DFT results

1. Ti3ZnB4 (P-6m2): DFT-r2SCAN Fermi velocity vF 4.86 10⁵ m/s, a-axis plasma frequency 4.66 eV, b-axis plasma energy ħω_p 4.66 eV, c-axis plasma energy ħω_p 1.69 eV
2. Ti2NbBi (#131): DFT-r2SCAN Fermi velocity vF 2.93 10⁵ m/s, a-axis plasma frequency 3.00 eV, b-axis plasma energy ħω_p 3.00 eV, c-axis plasma energy ħω_p 2.75 eV
3. Pr2PdGa7 (#115): DFT-r2SCAN Fermi velocity vF 5.63 10⁵ m/s, a-axis plasma frequency 3.98 eV, b-axis plasma energy ħω_p 3.98 eV, c-axis plasma energy ħω_p 2.85 eV
4. Dy2Rh12As7 (#147): DFT-r2SCAN Fermi velocity vF 2.13 10⁵ m/s
5. HoPdGa (#62): DFT-r2SCAN Fermi velocity vF 4.79 10⁵ m/s
6. NiAs-type TiSb: DFT-r2SCAN Fermi velocity vF 2.15 10⁵ m/s, a-axis plasma frequency 1.65 eV, b-axis plasma energy ħω_p 1.65 eV, c-axis plasma energy ħω_p 2.79 eV